First-principles data

We ran a hydrogen-like model (on r2SCAN's band mass) on a substitutional In impurity at the Cd site in Cd2OS (No. 122) (remark: a hydrogen-like estimate) and found that its HSE06 trap depth of the deepest defect level, relative to the nearest band edge is 0.01 eV and its HSE06 depth of the In donor level below the CBM is 0.01 eV. We ran a hydrogen-like model (on r2SCAN+rVV10's band mass) on a substitutional F impurity at the Te site in BiInTe3 (No. 11) (remark: a hydrogen-like estimate) and found that its HSE06 trap depth of the deepest defect level, relative to the nearest band edge is 0.01 eV and its HSE06 depth of the F donor level below the CBM is 0.01 eV. When Cu at an interstitial site in SnNbO4 (No. 8) is calculated with the study of a defect in HSE06 (with r2SCAN's lattice and size correction), the HSE06 trap depth of the deepest defect level, relative to the nearest band edge is 0.98 eV. When a substitutional Sb impurity at the Mg site in trirutile-type MgTa2O6 is calculated with the study of a defect in HSE06 (with r2SCAN's lattice and size correction), the HSE06 trap depth of the deepest defect level, relative to the nearest band edge is 1.37 eV. We ran the study of a defect in HSE06 (with r2SCAN+rVV10's lattice and size correction) on Al at an interstitial site in tungstenite (WS2) (No. 194) and found that its HSE06 trap depth of the deepest defect level, relative to the nearest band edge is 0.40 eV. We ran the study of a defect in HSE06 (with r2SCAN's lattice and size correction) on Zn at an interstitial site in Li2TaNbO6 (No. 146) and found that its HSE06 trap depth of the deepest defect level, relative to the nearest band edge is 0.64 eV. When Al at an interstitial site in cubic Zn2Ti3O8 is calculated with the study of a defect in HSE06 (with r2SCAN's lattice and size correction), the HSE06 trap depth of the deepest defect level, relative to the nearest band edge is 0.61 eV. When a substitutional Ta impurity at the Sr site in SrCaU2O8 (No. 166) is calculated with the study of a defect in HSE06 (with r2SCAN's lattice and size correction), the HSE06 trap depth of the deepest defect level, relative to the nearest band edge is 1.75 eV.